First-principles data

With r²SCAN, we obtain for a Ga atom (bonded to 5 O; 3.56 Å from the defect) at an O vacancy (charge +2; the missing O was bonded to 1 In, 1 Ga and 2 Zn; nearest metals Ga at 2.0 Å, Zn at 2.1 Å, Zn at 2.2 Å, In at 2.4 Å and Ga at 3.5 Å) in InGaZnO4 in the amorphous state (remark: not checked against measurements; a learned potential made the glass; without the cell's charged background, about 0.2 eV higher per unit of positive charge; with the core hole its sign may differ) a Ga 1s XPS binding energy shift (initial-state approximation) referenced to the mean of all Ga sites in the defect-free film of -0.20 eV and an initial-state ΔBE(Ga 1s) vs. the same atom without the defect of -0.04 eV.